First-principles data

According to DFT (LDA), the (0001) surface of alpha-quartz SiO2 in P3221 (7.3 Å film) (remark: doubtful: it includes the strain energy of another functional's geometry) has a surface energy of 2.55 J/m2. Measurements on SiO2 (quartz, P3121) find a mean surface energy of 0.78 J/m² (powder). According to DFT-r2SCAN, a neutral Cd vacancy (V_Cd) in CaCdSi2O6 in C2/c (periodic cell with 40 atoms) has an average outward breathing displacement of the defect's nearest neighbours of 0.087 Å and a greatest distance moved by any host atom of 0.349 Å. According to BLYP, the (001) facet of AlW2 in Fmmm (6.5 Å thick layer) has a WF of 4.85 eV. At the PBE+D3(BJ) level, the (010) facet of Sr3As4 in Fdd2 (4.4 Å thick layer) shows a calculated minimum direct band gap of 1.163 eV. At the DFT-PBEsol level, the (110) facet of ordered Hf0.5Ti0.5N in P4/mmm (6.5 Å thick layer) (remark: doubtful: it includes the strain energy of another functional's geometry) shows a surface energy of 1.55 J/m2. According to DFT-r2SCAN, the (110) surface of MnFe2Co in P4mm (8.0 Å film) has a magnetic moment per atom of 2.69 Bohr magnetons per atom. At the LAK level, ordered NbAs0.75P0.25 in C2 (remark: doubtful: it includes the strain energy of another functional's geometry) shows an E_form of -0.75 eV atom⁻¹. At the DFT-PBEsol level, Se substituting for Cl in Sr2H2ClBr in P4mm (1 in 4) shows a substitution energy of 2.88 eV. According to DFT (LDA), ordered In0.2Ga0.4Al0.4As in Imm2 (remark: doubtful) has an εs of 14.7. At the PET-OMat-S (machine-learned potential) level, the (100) facet of W2MoSi6 in Fmmm (4.6 Å thick layer) shows a surface energy of 2.05 J/m2. At the DFT-r2SCAN level, substitutional B on the Si site (B_Si) (next to 4 Si) in Si5C3 in P-43m (1-in-20 replacement) (remark: doubtful) shows a substitution energy of -1.80 eV. At the PET-OMat-S (machine-learned potential) level, In2GaAl3As6 in Cm shows an E_form of -0.35 eV atom⁻¹. At the DFT-PBE level, In2MnFeO6 in P-6m2 (remark: not the ground state) shows an E_form of -1.48 eV atom⁻¹. According to DFT-HSE06, an isolated sheet of tungsten disulphide has a CBM depth below vacuum of 3.80 eV. At the DFT-PBEsol level, the (100) facet of MnP-type palladium monosilicide in Pnma (5.5 Å thick layer) shows an average distance from each atom to its closest neighbor of 2.393 Å, a vertical distance between the film's topmost and bottommost nuclei of 4.426 Å and a closest atom–atom distance of 2.392 Å. At the DFT-PBE level, a neutral P-on-As antisite (P_As) in ordered GaP0.5As0.25Sb0.25 in R3m (periodic cell with 32 atoms) shows an average outward breathing displacement of the defect's nearest neighbours of -0.058 Å and a greatest distance moved by any host atom of 0.067 Å.